[PET-MAD-S 1.6 (machine-learned potential)] Zr2InB2 (space group Cmmm) (remark: doubtful: it relaxed to a cell whose proportions differ from the given one's by over 8%): lowest optical phonon at the zone centre (negative if imaginary) = 91.50 cm⁻¹